First-principles data

Crystal & Symmetry & System & Functional & Remark & Result \\
\hline
amorphous In-Ga-Zn oxide (In:Ga:Zn = 3:1:1) & - & O atom (bonded to 4 In at 2.15 to 2.55 Å), defect-free, quenched sample 1 & r²SCAN & such values missed their lab check; a learned potential made the glass & electric quadrupole coupling constant C_Q of the O-17 nucleus 2.49 MHz; electric-field-gradient (EFG) asymmetry η 0.19 \\
OH-terminated amorphous SiO$_{2}$ (4.1 OH/nm²) & - & reaction O-H* + Si2H6 → O-SiH3* + SiH4 (first ligand exchange), slab model with a 1.45 nm² lateral cell & r²SCAN+rVV10 & one patch of a glass that a learned potential made & zero-point energy correction to the activation energy from the adsorbed state -0.06 eV; difference in zero-point energy between the transition state and the separated reactants -0.03 eV; change in zero-point energy on adsorption, before reaction 0.03 eV; change in the reaction energy on including ZPE, for separated reactants going to separated products -0.04 eV \\
gas-phase dissociative electron attachment e⁻ + InMe(NHtBu) → In(NHtBu)⁻ + CH3 & - & - & PBE0-D3(BJ)//ωB97X-D3(BJ) & not checked against measurements & thermodynamic threshold energy at 0 K 0.63 eV \\
Ta$_{4}$N$_{5}$ & I4/m & interstitial Si (Si$_{i}$) & PBEsol on r²SCAN geometries & not checked against measurements & dissolution energy of Si, referenced to bulk Si 2.08 eV \\
isolated neutral B–Ta atom pair & - & lowest unrestricted SCF solution located & scalar-relativistic r²SCAN & - & net unpaired electron count at an internuclear distance of 0.9 Å 2; net unpaired electron count at an internuclear distance of 1 Å 2; net unpaired electron count at an internuclear distance of 1.1 Å 2; net unpaired electron count at an internuclear distance of 1.2 Å 2; net unpaired electron count at an internuclear distance of 1.3 Å 2; net unpaired electron count at an internuclear distance of 1.4 Å 2 \\
hydroxylated monoclinic ZrO$_{2}$($\bar{1}$11) with 4.5 bridging OH nm⁻² & - & reaction O-H* + MoCl5 → O-MoCl4* + HCl at a full inhibitor layer of butanethiol (bound by BuSH + OH* → C4H9S* + H2O; 3.0 per nm²), less one molecule per cell,, A = 1.33 nm², P = 10 Pa & transition-state theory on r²SCAN+rVV10 & not checked against measurements; from a constrained structure, not a true saddle; the true top may be higher; with estimated vibrations & log10 of the net rate per site in s⁻¹ at 250 °C, ignoring competing reactions -2.0; log10 of the net rate per site in s⁻¹ at 400 °C, ignoring competing reactions 1.5; log10 of the net rate per site in s⁻¹ at 550 °C, ignoring competing reactions 3.1 \\
bulk InF3 & R-3c & etch reaction InF3(s) + 3 C2H6(g) → In(C2H5)3(g) + 3 HF(g) & r²SCAN+rVV10 & - & energy change of the overall reaction per etched atom 6.62 eV \\
CaF2 & Fm-3m & La on Ca's site, charge +1, atom: F with 1 La at 2.39 Å and 3 Ca at 2.40 Å, 2.4 Å from the defect & r²SCAN & - & ground-state Bader charge of F -0.83 e; F Bader charge variation ΔQ with respect to the perfect lattice 0.02 e \\
gas-phase dissociative electron attachment e⁻ + Nb(OEt)2 → Nb(OEt)⁻ + OEt & - & - & PBE0-D3(BJ)//ωB97X-D3(BJ) & not checked against measurements; a structure keeps a stray imaginary mode & thermodynamic threshold energy at 0 K 4.46 eV \\
gas-phase dissociative ionization e⁻ + GeMe2Cl2 → GeMe2Cl⁺ + Cl + 2 e⁻ & - & - & CCSD(T)//ωB97X-D3(BJ) & not checked against measurements & thermodynamic threshold energy at 0 K 11.24 eV \\
antipolar orthorhombic HfO$_{2}$ (Pbca) with 3.12% of the cations replaced by La and 1.56% of the anions by F & - & fully relaxed, single Hf$_{31}$LaO$_{63}$F SQS & HSE06 on r²SCAN+rVV10 geometries & not checked against measurements & energy relative to the polar orthorhombic Pca2_1 phase -12.4 meV per formula unit \\
a (110) superlattice of rock-salt SrO and BaO & - & 2 and 2 cation planes in turn, stress-free, space group Pmmn, pseudocubic axes a ≤ b & r²SCAN+rVV10 & not checked against measurements & lattice constant a 5.334 Å; b-axis length 5.334 Å; c-axis lattice constant 5.338 Å; volume per formula unit 37.96 Å³; largest deviation of α, β or γ from 90° 0.7 ° \\
bond scission of adsorbed BHF that gives BF* and H* on platinum (111) & - & - & optB88-vdW//rev-vdW-DF2 & not checked against measurements & reaction energy with each species adsorbed separately -1.24 eV \\
antipolar orthorhombic Pbca ZrO$_{2}$ with a barium cation fraction of 3.12% and a compensating oxygen-vacancy concentration of 1.56% of O sites & - & in-plane lattice fixed to the polar phase's (111) plane at +1% biaxial strain, most stable orientation of this phase, one Zr$_{31}$BaO$_{63}$ special quasirandom structure & r²SCAN+rVV10 & not checked against measurements & smallest pseudocubic lattice constant 5.074 Å; intermediate edge length of the pseudocubic cell 5.136 Å; maximum pseudocubic lattice parameter 5.309 Å \\
sulfur atom replacing oxygen in a free-standing SnO monolayer & - & - & r²SCAN+rVV10 & not checked against measurements & formation energy when neutral (from α-S and O2 gas) 2.65 eV \\
cyclo[CCHCHCHCH](ads) on NiSi(111), Ni/Si-terminated & - & - & rev-vdW-DF2 & this method missed its lab check & energy of formation from CH$_{4}$(g) and H$_{2}$(g) 5.24 eV \\
gas-phase reaction SnH3(NiPr2) → SnH4 + iPrN=CMe2 & - & - & transition-state theory on PBE0-D3(BJ) & not checked against measurements & common logarithm of the unimolecular rate coefficient in the high-pressure limit (s⁻¹), 200 °C -12.6; common logarithm of the unimolecular rate coefficient in the high-pressure limit (s⁻¹), 300 °C -8.0; common logarithm of the unimolecular rate coefficient in the high-pressure limit (s⁻¹), 400 °C -4.8 \\
CCHCC(C)O adsorbed on Ir(211) & - & - & optB88-vdW//rev-vdW-DF2 & the same calculation in rev-vdW-DF2 missed its lab check & ΔE$_{form}$ with CH$_{4}$, H$_{2}$O and H$_{2}$ gases as the energy reference 6.36 eV \\
quartz-type germanium(IV) oxide & - & interstitial Ta (Ta$_{i}$), dopant-favourable growth limit, μ_Ta − μ_Ta(elemental) = -4.21 eV & r²SCAN with HSE06 band edges & a lower state may be missing; an unsure finite-size correction; not checked against measurements & formation energy at the VBM for charge state +5 -8.36 eV; formation energy at the VBM for charge state +2 -2.90 eV \\
Al dangling bond bonded to three N, close to the interface of Si$_{3}$N$_{4}$ on polar Al$_{0.25}$Ga$_{0.75}$N faces & - & depth 0.7 Å in Al$_{0.25}$Ga$_{0.75}$N from interface 1 between metal-polar (0001) Al$_{0.25}$Ga$_{0.75}$N and Si$_{3}$N$_{4}$ & HSE06 & one site in one model & integrated spin density in charge state +1 0.00 μB; shortest interatomic distance from the Al atom to a bonded neighbour, N, charge state +1 1.841 Å; intrinsic atomic orbital (IAO) partial charge of Al in charge state +1 1.14 e \\
PtF$_{5}$* dissociation to PtF$_{4}$* + F* on Si-terminated PtSi(011) (cell axes ordered b < a < c) & - & - & r²SCAN+rVV10//rev-vdW-DF2 & this method puts whole depositions too far uphill & reaction energy with each species adsorbed separately -3.24 eV \\
(Si_Al, C_N) defect pair at the 180° domain wall parallel to (21$\bar{3}$0) in hexagonal wurtzite AlN & - & IDB*, kink density 1 per 2.5 cells, wall displacement via kink migration, defect charge state q = 0, located at (0.333, 0.667, 0) and (-0.333, 0.333, 0) in the non-polar reference (parent) cell, wall coverage one per 82 Å² & r²SCAN on r²SCAN+rVV10 geometries & not checked against measurements & trapping energy of the defect at the domain wall, positive if attractive 0.069 eV; absolute value of the defect energy difference between the two domains 0.000 eV \\
O_i defect in amorphous In-Ga oxide, cation ratio In:Ga = 2:1 & - & charge 0, as a peroxide ion, with O bonded to Ga at 2.03 Å, In at 2.17 Å, In at 2.58 Å, and O bonded to Ga at 2.13 Å, In at 2.23 Å & r²SCAN & a learned potential made the glass & bond distance R_O–O 1.480 Å; highest harmonic vibrational frequency of the defect atoms (host fixed) 889 cm-1; average net Bader charge on that O -0.72 e \\
gaseous PH(NH2) & - & name: amidohydridophosphorus & binary-encounter-Bethe (BEB) theory on Hartree-Fock orbitals with an ωB97M-V threshold & not checked against measurements; a structure keeps a stray imaginary mode & Maxwellian EII rate coefficient at kT_e = 2 eV 5.1e-16 m³/s; Maxwellian EII rate coefficient at kT_e = 3 eV 2.8e-15 m³/s; Maxwellian EII rate coefficient at kT_e = 5 eV 1.3e-14 m³/s; Maxwellian EII rate coefficient at kT_e = 10 eV 5.7e-14 m³/s \\
bond scission of adsorbed SiH(CH$_{3}$)$_{3}$ that gives Si(CH$_{3}$)$_{3}$* and H* on tungsten (110) & - & - & RPBE//rev-vdW-DF2 & it probably has a faster way to split; no saddle was found on the path; a reactant or product has no intact minimum & E$_{max}$ of the proposed path vs. gas-phase reactant -0.08 eV \\
gas-phase ion-pair formation e⁻ + Cu(acac)(CO) → Cu(CO)⁺ + acac⁻ + e⁻ & - & acac: acetylacetonato & r²SCAN-D4//ωB97X-D3(BJ) & not checked against measurements & thermodynamic threshold energy at 0 K 8.96 eV \\
pseudomorphic Pd on bare cubic TaN(100) & - & - & rev-vdW-DF2 & the same calculation in r2SCAN+rVV10 missed its lab check on wetting; depends on the slab's thickness, as the crystal is unstable; includes a change of the substrate itself; a form with a torn or sheared substrate is lower; a soft, vacancy-free slab, unlike the real crystal; the slab's layers can slide, which moves energies by 0.2 eV & formation energy per atom of monolayer 2 relative to the unstrained bulk metal -0.02 eV \\
tetragonal P42/nmc Hf$_{0.5}$Zr$_{0.5}$O$_{2}$ with Al substituting 6.25% of the cation sites and charge-compensating vacancies on 1.56% of the O sites & - & in-plane lattice fixed to the polar phase's (111) plane at -2% biaxial strain, most stable orientation of this phase, one Hf$_{15}$Zr$_{15}$Al$_{2}$O$_{63}$ special quasirandom structure & HSE06 on r²SCAN+rVV10 geometries & the same calculation in r2SCAN+rVV10 missed its lab check; the polar phase is strongly distorted; the tetragonal cell is distorted, and is tetragonal only on average & energy referenced to the polar Pca21 film -14.3 meV per formula unit \\
gas-phase negative ion formation via e⁻ + SnFI → SnI + F⁻ & - & - & CCSD(T)//ωB97X-D3(BJ) & not checked against measurements & thermodynamic threshold energy at 0 K 1.63 eV \\
the gas-phase protolysis NiCp2 + CH3OH → Ni(CH3O)Cp + CpH & - & - & PW6B95-D3(BJ)//ωB97X-D3(BJ) & the same calculation in ωB97M-V missed its lab check on transition metals' reaction enthalpies & enthalpy change of the reaction at 298 K 100.4 kJ mol⁻¹ \\
H–Si(111) (one H on each surface Si) & - & ordered monolayer of the alkene C20H40 (Si-H* + R-CH=CH2 → Si-CH2CH2R*, R = octadecyl), molecules packed at 3.13 per nm², 2 to a cell & rev-vdW-DF2 & not checked against measurements & per-molecule reaction energy ΔE$_{r}$ (from the uncoated surface and gaseous reactant, ΔE$_{r}$ < 0 favorable) -2.79 eV; monolayer formation energy per unit area from the uncoated surface and the gas (negative if favourable) -8.7 eV/nm² \\
bixbyite diindium trioxide & Ia$\bar{3}$ & F on the O site complexed with interstitial F (F$_{O}$–F$_{i}$), charge +1, spin 1/2, about C1 symmetry, nucleus: F with 3 In at 2.12 to 2.28 Å and 1 F at 2.41 Å, part of the defect, 4.31 Å from the atom with the most spin & HSE06 & in a test radical the isotropic part was over 25% off the all-electron value & isotropic part of the fluorine-19 hyperfine coupling -1.92 MHz; ¹⁹F axial hyperfine parameter (A∥ − a$_{iso}$)/2 1.25 MHz \\